1. TlY$_2$F$_7$ in Cmmm: HSE06 theoretical bandgap energy 6.62 eV